Cl6 Li2 Te1 (P-31c, trigonal)
functional: PBEsol+D3
remark: doubtful: it includes the strain energy of another functional's geometry
energy relative to the P-31m ordering with 67% unlike pairs: -1.166 meV atom⁻¹

Hf1 Se6 Ti2 (P-31m, trigonal), P-31m order with 33% unlike pairs
functional: DFT (LDA)
remark: doubtful: it includes the strain energy of another functional's geometry
energy relative to the P-31m ordering with 67% unlike pairs: 3.475 meV atom⁻¹

Br6 Ge1 Mn2 (P-31m, trigonal), P-31m order with 33% unlike pairs
functional: hybrid DFT (HSE06)
remark: doubtful: it includes the strain energy of another functional's geometry
energy relative to the P-31m ordering with 67% unlike pairs: 3.308 meV atom⁻¹

Pd1 Pt2 Se6 (P-31c, trigonal)
functional: optB88-vdW
remark: doubtful: it includes the strain energy of another functional's geometry
energy relative to the P-31m ordering with 67% unlike pairs: 2.254 meV atom⁻¹

Au1 Pd2 Te6 (P-31c, trigonal)
functional: hybrid DFT (HSE06)
remark: doubtful: it includes the strain energy of another functional's geometry
energy relative to the P-31m ordering with 67% unlike pairs: 4.028 meV atom⁻¹

Co2 La6 Pd1 (P-31c, trigonal)
functional: AM05
remark: doubtful: it includes the strain energy of another functional's geometry
energy relative to the P-31m ordering with 67% unlike pairs: -1.600 meV atom⁻¹

Fe1 O6 Sb2 (P312, trigonal)
functional: MACE-MPA-0 (machine-learned potential)
energy relative to the P-31m ordering with 67% unlike pairs: 60.59 meV atom⁻¹

Hf2 Nb1 Te6 (P-31c, trigonal)
functional: DFT (LDA)
remark: doubtful: it includes the strain energy of another functional's geometry
energy relative to the P-31m ordering with 67% unlike pairs: 0.975 meV atom⁻¹

S6 Ti1 Zr2 (P-31c, trigonal)
functional: PBE0-1/3
remark: doubtful: it includes the strain energy of another functional's geometry
energy relative to the P-31m ordering with 67% unlike pairs: -0.246 meV atom⁻¹

TiSn2O6 (P-31c)
functional: DFT-PBEsol
remark: doubtful: a label or description may not fit the structure that was computed
energy relative to the P-31m ordering with 67% unlike pairs: -48.22 meV atom⁻¹

Ca2 Cl6 Pb1 (P-31m, trigonal), P-31m order with 33% unlike pairs
functional: HSE06+D3
energy relative to the P-31m ordering with 67% unlike pairs: 5.990 meV atom⁻¹

Ni2Au3CuSn6 (P-31m), P-31m order with 33% unlike pairs
functional: MACE-MPA-0 (machine-learned potential)
energy relative to the P-31m ordering with 67% unlike pairs: 1.018 meV atom⁻¹

Li2WF6 (P-31c)
functional: DFT (r2SCAN)
energy relative to the P-31m ordering with 67% unlike pairs: 47.05 meV atom⁻¹

Ba3La6CoCu2 (P-31m), P-31m order with 33% unlike pairs
functional: MACE-MPA-0 (machine-learned potential)
energy relative to the P-31m ordering with 67% unlike pairs: 3.924 meV atom⁻¹

Hf1 Te6 Ti2 (P-31m, trigonal), P-31m order with 33% unlike pairs
functional: HSE06+D3(BJ)
remark: doubtful: it includes the strain energy of another functional's geometry
energy relative to the P-31m ordering with 67% unlike pairs: -1.588 meV atom⁻¹

F6 Li2 Te1 (P312, trigonal)
functional: r2SCAN+D3(BJ)
remark: doubtful: it includes the strain energy of another functional's geometry
energy relative to the P-31m ordering with 67% unlike pairs: 59.20 meV atom⁻¹

Hf1 Se6 Zr2 (P-31c, trigonal)
functional: optB86b-vdW
remark: doubtful: it includes the strain energy of another functional's geometry
energy relative to the P-31m ordering with 67% unlike pairs: 0.002 meV atom⁻¹

B1 C2 Hf6 (P-31c, trigonal)
functional: MS0
remark: doubtful: it includes the strain energy of another functional's geometry
energy relative to the P-31m ordering with 67% unlike pairs: 1.934 meV atom⁻¹